Na6ZrO5 (space group I4mm) by r2SCAN (remark: without LO-TO splitting) → highest zone-center phonon 646 cm⁻¹
cubic Laves phase YNi2 by r2SCAN, from the optical spectrum → plasma energy of the free electrons 3.02 eV
TaSiAs (space group P4/nmm) by r2SCAN+rVV10 → spin polarisation of the current, negative for the minority spin 0.0 %
LuSbTe (space group P4/nmm) by PBEsol with the coupling to phonons → Sommerfeld coefficient γ 2.91 mJ/(mol K²)
Li2HfO3 (space group C2/c) by HSE06 → electronic permittivity 3.54, lowest optical vibration at Γ 69 cm⁻¹, highest vibration at Γ, with the longitudinal shift 822 cm⁻¹
GaSbO4 (space group P21212), gap: HSE06, wavelength: 532, thickness: 500 by r2SCAN with independent particles and HSE06's gap, at 532 nm → refractive index at 532 nm, if that lies below the direct gap 2.01, birefringence at 532 nm, if that lies below the direct gap 0.034
Na3AuS2 (space group R-3c) by r2SCAN+rVV10 → change of the mean refractive index with pressure 14.15 10⁻³ per GPa, largest stress-optic coefficient 17.4 per TPa, largest acousto-optic figure of merit for longitudinal sound 8.13 10⁻¹⁵ s³/kg, largest Brillouin figure n⁷p²/ρv 590.3 10⁻⁹ m² s/kg
TiSnO4 (space group P2/c), temperature: 300 by Boltzmann equation in PET-MAD, on a structure that the potential relaxed and DFT didn't → share of the lattice thermal conductivity that is tunnelling between modes at 300 K by the Boltzmann equation in a learned potential 4 %, share of the heat-carrying phonons' scattering that is by four-phonon collisions at 300 K by the Boltzmann equation in a learned potential 4 %, free path beyond which half of the heat is carried at 300 K by the Boltzmann equation in a learned potential 44.5 nm
CuNbCl6 (space group Cm) by r2SCAN+D4 → density 3.13 g/cm³
Rb3LuGe3O9 (space group P212121) by r2SCAN, of the electrons alone, at long wavelengths → refractive index 1.656, birefringence 0.045
DyCrO3 (space group Pnma) by r2SCAN+U (remark: 4f moments left out) → magnetic moment 0.00 μB per atom
Be2Si (space group Fm-3m) by r2SCAN → computed band gap 0.00 eV
δ-Pd2Al3 (space group P-3m1) by rev-vdW-DF2 → magnetic moment 0.00 μB per atom
ZnI2 (space group I-42d) by DD-r2SCANH with spin-orbit coupling → excess of the least direct gap over the band gap by DD-r2SCANH 0.00 eV
NaScSe2 (space group R-3m) by r2SCAN, of the electrons alone → birefringence 0.465, refractive index 2.517
TlAgCdSe2 (space group I-4m2) by an optimally tuned hybrid (PBE-based) → tuned share of exact exchange at short range 25.5 %, spread of the Wannier function that it's tuned on 3.02 Å²
LiSbS2 (space group P21/m) by r2SCAN → magnetic moment 0.00 μB per atom
NdTiNbO6 (space group P212121) by r2SCAN, of the electrons alone, at long wavelengths → refractive index 2.316, birefringence 0.168
HBO2 (space group Pc) by r2SCAN → formation energy -1.95 eV per atom; vs measured: HBO2 (phase not stated): formation enthalpy = -794.25 kJ/mol (298.15 K)
Hf5NiSb3 (space group P63/mcm) by PBEsol, Reuss's bound at 300 K → Reuss bulk modulus at 300 K by PBEsol 128.8 GPa
NaHg2O2I (space group P6222), temperature: 300 by Boltzmann equation in PET-MAD, on a structure that the potential relaxed and DFT didn't → mean lattice thermal conductivity at 300 K by the Boltzmann equation in a learned potential 1.88 W/(m K), lattice thermal conductivity in its best direction at 300 K by the Boltzmann equation in a learned potential 2.32 W/(m K), lattice thermal conductivity in its worst direction at 300 K by the Boltzmann equation in a learned potential 1.02 W/(m K), ratio of the best direction's lattice thermal conductivity to the worst's at 300 K by the Boltzmann equation in a learned potential 2.28, mean lattice thermal conductivity with one isotope of each element at 300 K by the Boltzmann equation in a learned potential 1.89 W/(m K), mean width of the phonons, as a share of their frequency, at 300 K by the Boltzmann equation in a learned potential 4.2 %
SnGeRu2Se2 (space group Pm) by r2SCAN+rVV10 → computed least direct gap 0.76 eV
SbSeI (space group Pnma) by rev-vdW-DF2 → formation energy -0.32 eV per atom; vs measured: formation enthalpy = -22.3 kcal/mol, or -0.322 eV/atom (vapour pressure measurement)
CdUO4 (space group R-3m), temperature: 600, doping: 20 by r2SCAN's bands with HSE06's correction to the gap (with spin-orbit coupling) → computed band gap with spin-orbit coupling, negative for an overlap 3.36 eV
CsSbO2 (space group C2/c) by r2SCAN → density 4.94 g/cm³, cohesive energy 3.86 eV/atom
CsTlC4O4 (space group Cm) by r2SCAN → magnetic moment 0.00 μB per atom
LiMg3SiAs (space group Pmm2) by r2SCAN → electron effective mass 0.29 electron masses
SrPtSi (space group I41md) by r2SCAN → volume 22.7 Å³ per atom
1T-PtSe2 (space group P-3m1) by linear response in PBEsol → electron-phonon coupling λ 0.26
Mg2Ga2Al (space group I4/mmm) by r2SCAN, from the optical spectrum → plasma energy of the free electrons 7.90 eV
hexagonal LiZnSb (space group P63mc) by r2SCAN+rVV10 → density 5.39 g/cm³, energy above competing phases -52 meV/atom, cohesive energy 2.47 eV/atom; vs measured: density = 5.222 g/cm³ (GaGeLi type)
ordered Cs0.5Li0.5NH2 (space group P6222) by HSE06 → computed least direct gap 3.86 eV